LAK on r2SCAN geometries predicts that an O atom (bonded to 2 In and 1 Zn at 1.91 to 2.06 Å) in amorphous indium gallium zinc oxide with an atomic ratio of In:Ga:Zn = 2:1:2 (defect-free quenched configuration #5) (remark: such values missed their lab check; a learned potential made the glass) has a ¹⁷O quadrupole coupling C_Q (eQV_zz/h) of 4.48 MHz. r2SCAN ΔSCF on r2SCAN+rVV10 geometries gives a C atom (bonded to H, 2 C and La; one of 12 alike) of intact adsorbed La(iPrCp)3 on (101) surface of α-cristobalite SiO₂ with a single-silanol density of 4.9 nm⁻² (at a coverage of 0.61/nm²) (remark: not checked against measurements; less sure, as electrons probably drifted into a level that the hole pulls down) a core-level C 1s binding-energy shift (relative to C bonded to H, 2 C and La in gaseous La(iPrCp)3, a mean over 12 such atoms) of -0.40 eV and a final-state (screening) part of the C 1s shift (relative to C bonded to H, 2 C and La in gaseous La(iPrCp)3, a mean over 12 such atoms) of -0.57 eV. r2SCAN + transition-state theory with r2SCAN vibrations gives the W adatom on the Si/W-terminated (103) surface of C11b WSi₂ (surface reconstruction not considered) (remark: this method missed its lab check on pure metals' adatoms; its lowest form is W on Si's site plus Si adatom; a lower path may exist; may not be converged with the cell's size; this ideal face wouldn't be stable in equilibrium) a log10 D_defect (cm²/s) at 300 °C, ⊥ [010] of -16.6, a log10 surface mass diffusivity δD [cm³/s], stoichiometric crystal, across [010], 100 °C of -55.6, a log10 surface mass diffusivity δD [cm³/s], stoichiometric crystal, across [010], 300 °C of -39.0 and a log10 surface mass diffusivity δD [cm³/s], stoichiometric crystal, across [010], 400 °C of -34.4. PBEsol on rescaled r2SCAN geometries predicts that a free-standing 1.14 nm thick (001) film of TaP (I41md) (8 atomic layers, unlike faces with the top one Ta-terminated, with 9 N atoms/nm² adsorbed in an ordered layer on the top face, 300 K, current along the more conductive in-plane <100> axis) (remark: not checked against measurements) has a ballistic electrical conductance per unit transverse length of 6.18 G₀/nm, a ballistic conductance per unit cross-sectional area of 0.423 ×10¹⁵ S/m², a ballistic conductance per area normalized to the bulk value of 8.29 and a bulk-normalized conductivity (CRTA, same τ as bulk) of 6.29. a collision-limit estimate on r2SCAN-D4//PBE0-D3(BJ) gives the gas-phase reaction InH2(SiH3) → InH(SiH3) + H (remark: not checked against measurements) an upper bound on log10(k∞/s⁻¹) at 200 °C of -14.7, an upper bound on log10(k∞/s⁻¹) at 300 °C of -9.3 and an upper bound on log10(k∞/s⁻¹) at 400 °C of -5.4. r2SCAN meta-GGA gives a suspended (111)-oriented film, 2.31 nm in thickness, of titanium aluminide (P4/mmm, No. 123) (orientations relative to the four-atom cell axes, thickness of 10 atomic planes, conduction along [112̄] at 300 K) (remark: not checked against measurements; a lower magnetic state may have been missed; magnetic here, unlike the bulk, perhaps spuriously; functionals differ widely on its moments) a ballistic electrical conductance per unit transverse length of 13.7 G₀/nm, a ballistic conductance per unit cross-sectional area of 0.460 ×10¹⁵ S/m², a ballistic conductance per area normalized to the bulk value of 0.579, a bulk-normalized conductivity (CRTA, same τ as bulk) of 0.426 and a majority-spin fraction of the ballistic conductance of 55 %. HSE06 hybrid DFT predicts that near-interface Al_In in an a-Al₂O₃/a-In₃GaZn₂O₈ stack (z = 6.6 Å into a-In₃GaZn₂O₈ (z = 0 at interface 1), bonding neighbors: 6 O) (remark: one site in one model) has a spin-only total magnetic moment of the supercell, charge state 0 of 0.00 Bohr magnetons, a nearest-neighbour distance of the Al atom (Al–O), q = 0 of 1.873 angstrom and an IAO charge of the Al atom, charge state 0 of 1.17 e. r2SCAN meta-GGA predicts that F_O in amorphous In-Ga-Zn-O (In:Ga:Zn = 10:1:1) (site: O, original bonds: O–Ga 1.86 Å, O–Ga 1.87 Å, O–Zn 1.97 Å) (remark: a learned potential made the glass; not checked against measurements; one site in one model; includes a lasting rearrangement of the glass) has a Fermi level, counted upwards from the conduction band minimum, at which the ion takes two electrons and parts into a neutral O vacancy and a distant ion (charge +1) of 1.32 eV.